Computed values

Within DFT-r2SCAN, a dilute V impurity in Sn₂Zr [#70] (remark: it replaces Zr) is found to have a solution enthalpy at the solid solubility limit of 0.96 eV, a volume difference relative to the pure host of -5.7 Å³ per solute atom and a magnetic moment of the solute atom of 2.2 μB.
Within DFT-r2SCAN, a dilute Ir impurity in hexagonal vanadium disilicide (remark: it replaces V) is found to have a solution enthalpy at the solid solubility limit of 0.88 eV and a volume difference relative to the pure host of 0.5 Å³ per solute atom.
Within DFT-r2SCAN, a dilute Ir solute in Cu2MnAl Heusler alloy [Fm-3m] (remark: it replaces Cu) is found to have a solution enthalpy at the solid solubility limit of 0.65 eV, a volume difference relative to the pure host of 3.1 Å³ per solute atom and a magnetic moment of the solute atom of 0.3 μB.
Within DFT-r2SCAN, a dilute Si impurity in isoferroplatinum (FePt₃) (remark: it replaces Pt) is found to have a solution enthalpy at the solid solubility limit of 0.61 eV and a volume difference relative to the pure host of -2.5 Å³ per solute atom.
Within DFT-r2SCAN, a dilute Te impurity in α-diplatinum silicide (remark: it replaces Si) is found to have a solution enthalpy at the solid solubility limit of 1.96 eV and a volume difference relative to the pure host of 13.3 Å³ per solute atom.
A dilute Sn impurity in Mo₄ScZr [#216] was studied in DFT-r2SCAN (remark: it replaces Mo), where its solution enthalpy at the solid solubility limit equals 1.86 eV and its volume difference relative to the pure host equals 6.3 Å³ per solute atom.
A dilute niobium substitutional on tantalum in N₆Ta₅ [#193] was studied in DFT-r2SCAN, where its solution enthalpy at the solid solubility limit equals -0.08 eV and its volume difference relative to the pure host equals 0.2 Å³ per solute atom.
A dilute fluorine substitutional on nitrogen in epsilon-tantalum nitride [#189] was studied in DFT-r2SCAN, where its solution enthalpy at the solid solubility limit equals 4.16 eV and its volume difference relative to the pure host equals 4.1 Å³ per solute atom.
Within DFT-r2SCAN, a dilute Si solute in BaNb4O6 [P4/mmm] (remark: it replaces Nb) is found to have a solution enthalpy at the solid solubility limit of 3.52 eV and a volume difference relative to the pure host of -1.4 Å³ per solute atom.
A dilute P impurity in C40 tantalum digermanide was studied in DFT-r2SCAN (remark: it replaces Ge), where its solution enthalpy at the solid solubility limit equals 1.13 eV and its volume difference relative to the pure host equals -2.7 Å³ per solute atom.
A dilute Bi impurity in τ7-Al₃Fe₂Si₃ was studied in DFT-r2SCAN (remark: it replaces Si), where its solution enthalpy at the solid solubility limit equals 2.08 eV and its volume difference relative to the pure host equals 12.2 Å³ per solute atom.
A dilute Ba solute in Co2FeAl [Fm-3m] was studied in DFT-r2SCAN (remark: it replaces Al), where its solution enthalpy at the solid solubility limit equals 5.80 eV and its volume difference relative to the pure host equals 19.3 Å³ per solute atom.
A dilute La impurity in FeNi₈ [#139] was studied in DFT-r2SCAN (remark: it replaces Fe), where its solution enthalpy at the solid solubility limit equals 3.43 eV, its volume difference relative to the pure host equals 15.6 Å³ per solute atom and its magnetic moment of the solute atom equals -0.1 μB.
Within DFT-r2SCAN, a dilute Al solute in EuCo2As2 [I4/mmm] (remark: it replaces As) is found to have a solution enthalpy at the solid solubility limit of 1.40 eV and a volume difference relative to the pure host of 0.3 Å³ per solute atom.
Within DFT-r2SCAN, a dilute Cu impurity in beta-SV₃ (remark: it replaces S) is found to have a solution enthalpy at the solid solubility limit of 0.22 eV and a volume difference relative to the pure host of 3.4 Å³ per solute atom.
Within DFT-r2SCAN, a dilute Pt impurity in SnTeZr [#129] (remark: it replaces Sn) is found to have a solution enthalpy at the solid solubility limit of 1.13 eV and a volume difference relative to the pure host of -11.7 Å³ per solute atom.
A dilute Si impurity in C₂TaTi [#123] was studied in DFT-r2SCAN (remark: it replaces Ta), where its solution enthalpy at the solid solubility limit equals 3.10 eV and its volume difference relative to the pure host equals -4.9 Å³ per solute atom.
A dilute Sc solute in NiSi [Pmmn] was studied in DFT-r2SCAN (remark: it replaces Si), where its solution enthalpy at the solid solubility limit equals 2.43 eV and its volume difference relative to the pure host equals 8.6 Å³ per solute atom.
A dilute Cu impurity in orthorhombic iron tetraboride was studied in DFT-r2SCAN (remark: it replaces B), where its solution enthalpy at the solid solubility limit equals 1.65 eV and its volume difference relative to the pure host equals 7.0 Å³ per solute atom.
A dilute Y solute in CoRu [Pmma] was studied in DFT-r2SCAN (remark: it replaces Ru), where its solution enthalpy at the solid solubility limit equals 1.68 eV and its volume difference relative to the pure host equals 10.7 Å³ per solute atom.
A dilute Te impurity in hexagonal GeMn₃ [#194] was studied in DFT-r2SCAN (remark: it replaces Ge), where its solution enthalpy at the solid solubility limit equals 1.89 eV and its volume difference relative to the pure host equals 14.5 Å³ per solute atom.
A dilute Si impurity in CCr₆N₂ [#162] was studied in DFT-r2SCAN (remark: it replaces Cr), where its solution enthalpy at the solid solubility limit equals 1.82 eV and its volume difference relative to the pure host equals 0.4 Å³ per solute atom.
Within DFT-r2SCAN, a dilute boron substitutional on silicon in AlCo₂Si₂ [#164] is found to have a solution enthalpy at the solid solubility limit of 1.98 eV and a volume difference relative to the pure host of -5.0 Å³ per solute atom.
Within DFT-r2SCAN, a dilute fluorine substitutional on phosphorus in MgPPd₅ [#123] is found to have a solution enthalpy at the solid solubility limit of 4.53 eV and a volume difference relative to the pure host of 0.2 Å³ per solute atom.
Within DFT-r2SCAN, a dilute Mo impurity in Ge₆Mn₆Zr [#191] (remark: it replaces Mn) is found to have a solution enthalpy at the solid solubility limit of 0.51 eV and a volume difference relative to the pure host of 9.0 Å³ per solute atom.
Within DFT-r2SCAN, a dilute Al solute in BaNb7O9 [P4/mmm] (remark: it replaces Nb) is found to have a solution enthalpy at the solid solubility limit of 1.67 eV and a volume difference relative to the pure host of -5.3 Å³ per solute atom.
A dilute Te impurity in vasilite (Pd₁₆S₇) was studied in DFT-r2SCAN (remark: it replaces S), where its solution enthalpy at the solid solubility limit equals 0.49 eV and its volume difference relative to the pure host equals 11.9 Å³ per solute atom.
A dilute Pt solute in perovskite SrIrO3 [Pnma] was studied in DFT-r2SCAN (remark: it replaces Ir), where its solution enthalpy at the solid solubility limit equals 0.65 eV and its volume difference relative to the pure host equals 1.6 Å³ per solute atom.
A dilute In impurity in alpha-tantalum hemicarbide was studied in DFT-r2SCAN (remark: it replaces Ta), where its solution enthalpy at the solid solubility limit equals 2.68 eV and its volume difference relative to the pure host equals 3.3 Å³ per solute atom.
Within DFT-r2SCAN, a dilute Ga impurity in MnP-type palladium monogermanide [#62] (remark: it replaces Ge) is found to have a solution enthalpy at the solid solubility limit of -0.07 eV and a volume difference relative to the pure host of -1.4 Å³ per solute atom.
Within DFT-r2SCAN, a dilute In impurity in AgHf₂ [#139] (remark: it replaces Ag) is found to have a solution enthalpy at the solid solubility limit of 0.05 eV and a volume difference relative to the pure host of 5.7 Å³ per solute atom.
Within r2SCAN+rVV10, a dilute Cu impurity in hexagonal Sb₂Te [#164] (remark: it replaces Sb) is found to have a solution enthalpy at the solid solubility limit of 0.07 eV and a volume difference relative to the pure host of -13.7 Å³ per solute atom.